{"compound": "rhombohedral Ti5Nb2C3N4", "space_group": "R3m, no. 160", "method": "PBE", "a [Å]": 3.060, "c lattice constant [Å]": 52.79}
{"compound": "trigonal Sc3C2F", "space_group": "P-3m1, no. 164", "method": "PBEsol", "a [Å]": 3.300, "c lattice constant [Å]": 8.168, "ρ_calc [g/cm3]": 3.835, "mean nearest-neighbour distance [Å]": 2.261, "minimum distance between any two atoms [Å]": 2.172}
{"compound": "rhombohedral HfZr2TiN4", "space_group": "R3m, no. 160", "system": "substitutional Ta impurity at the Zr site (Ta_Zr) (site 1 of 2), 25% Ta", "method": "PBE", "a [Å]": 3.171, "c lattice constant [Å]": 30.98, "average distance from the dopant site to its 6 nearest neighbors [Å]": 2.203, "relative change in mean atomic volume [%]": -1.581}
{"compound": "orthorhombic LaS", "space_group": "Immm, no. 71", "method": "PBEsol", "a [Å]": 4.103, "lattice constant b [Å]": 4.104, "c lattice constant [Å]": 5.803, "ρ_calc [g/cm3]": 5.811, "mean nearest-neighbour distance [Å]": 2.902, "average nearest-neighbor distance around La (CN = 6) [Å]": 2.902, "experiment": "LaS (Fm-3m): density = 5.75 g/cm³ (293 K)"}